diamond (C) | GW (G0W0 from PBE) | computed smallest valence-to-conduction band gap at the same k-point: 7.373 eV; vs measured: smallest direct gap 7.2 eV (diamond, 298 K)
PtZrS4, two-dimensional (2D) nanosheet, cell parameters taken from HfZrS4 | r2SCAN+rVV10 | hole effective mass m_h* harmonically averaged over directions: 0.720 m₀
double perovskite K2AgSbCl6, at 1 gigapascals | PET-OMat-S (machine-learned potential) (remark: without LO-TO splitting) | highest Γ-point phonon frequency: 285 1/cm
In7P5As2 (space group No. 5), ordering with C2 symmetry, 48% of pairs unlike | HSEsol | computed smallest valence-to-conduction band gap at the same k-point: 0.965 eV